## AlLa(0 0 1) surface in Cmcm, #63
r²SCAN results
work function Φ: 3.44 eV

## MnRh2O4 in Fd-3m, (310) surface
r2SCAN+U results
surface energy per unit area: 1.81 J m-2